Calculated properties

formula	space group	system	functional	remark	defect formation energy [eV]
W$_3$Mo$_3$Ni$_2$	P4mm	neutral point defect W$_\text{Ni}$ (next to 4 Mo and 8 W), 32 atoms per supercell, pure elements as reference	r2SCAN	-	1.6
PtVMoSe$_6$	-	neutral point defect Vac$_\text{Se}$ (next to 2 Mo and 1 V) in a sheet, 27 atoms per supercell, pure elements as reference	MS-PBEl	doubtful: it includes the strain energy of another functional's geometry	2.3
Nb$_4$B$_2$SnS	P$\bar{6}$m2	neutral point defect B$_\text{S}$, 32 atoms per supercell, pure elements as reference	r2SCAN	-	2.4
In$_2$Al$_6$As$_3$Sb$_5$	R3m	neutral point defect V$_\text{Al}$ (site 4 of 6), 48 atoms per supercell, pure elements as reference	PBEsol	-	3.4
Sn$_2$PtS$_2$Se$_4$	P3m1	neutral point defect V$_\text{Se}$ (site 3 of 4), 63 atoms per supercell, pure elements as reference	rev-vdW-DF2	doubtful: it includes the strain energy of another functional's geometry	2.1
NaLuRuH$_6$	F$\bar{4}$3m	neutral point defect V$_\text{Lu}$, 36 atoms per supercell, pure elements as reference	HSE06	doubtful: it includes the strain energy of another functional's geometry	9.1
V$_5$Se$_2$S$_2$	C2/m	neutral point defect Vac$_\text{V}$ (next to 2 S, 2 Se and 8 V), 27 atoms per supercell, pure elements as reference	PBEsol	-	1.8
GaGeSb	R$\bar{3}$m	neutral point defect Ga$_\text{Sb}$, 24 atoms per supercell, pure elements as reference	SOGGA	doubtful: it includes the strain energy of another functional's geometry	0.8
HfMnPd$_{14}$	P4/mmm	neutral point defect V$_\text{Pd}$ (site 1 of 5), 32 atoms per supercell, pure elements as reference	PBEsol	-	1.7
Hf$_5$Ta$_2$C$_7$	C2/m	neutral point defect V$_\text{C}$ (site 4 of 4), 42 atoms per supercell, pure elements as reference	HSE06	doubtful: it includes the strain energy of another functional's geometry	1.2
Zr$_3$SnTe$_8$	P6$_3$mc	neutral point defect Te$_\text{i}$, 24 atoms per supercell, pure elements as reference	PET-OMAD-S (machine-learned potential)	-	-0.1
ScPtZn	Cmcm	neutral Pt interstitial, 36-atom cell, from the pure elements	r2SCAN+SOC	doubtful: it includes the strain energy of another functional's geometry	0.8
Cs$_5$CuBi$_2$	R$\bar{3}$m	neutral point defect V$_\text{Bi}$, 32 atoms per supercell, pure elements as reference	PBEsol	-	2.9
BaPd$_2$Ga	Pmmn	neutral point defect V$_\text{Ba}$, 32 atoms per supercell, pure elements as reference	PBEsol	-	3.3
MgB2S4	I4/m	neutral B vacancy, 56-atom cell, from the pure elements	LDA	doubtful: it includes the strain energy of another functional's geometry	4.4
Sr$_5$Sn$_3$	Fmmm	neutral point defect Sn$_\text{i}$, tin-rich, 32 atoms/cell	r2SCAN	-	0.4